Calculated properties

When the gas-phase reaction SiCl2(NMe3) → SiCl2 + NMe3 is calculated with a collision-limit estimate on ωB97M(2)//PBE0-D3(BJ) (remark: not checked against measurements), the log10(k∞,max/s⁻¹) at 200 °C is 5.7, the log10(k∞,max/s⁻¹) at 300 °C is 7.9 and the log10(k∞,max/s⁻¹) at 400 °C is 9.4.
We ran transition-state theory on HSE06-D3(BJ)//r²SCAN+rVV10 on bis(ethylcyclopentadienyl)ruthenium adsorbed on a full inhibitor layer of 3-hexyne (bound by hexyne + H* → C6H11*; 2.5 per nm²) on amorphous HfO2 film surface with an areal OH density of 6.7/nm² (supercell area 1.19 nm², p_gas = 10 Pa) (remark: not checked against measurements; one patch of a glass that a learned potential made; with estimated vibrations) and found that its common logarithm of the fraction of sites occupied by the intact molecule at equilibrium at 250 °C, disregarding reactions is -7.9.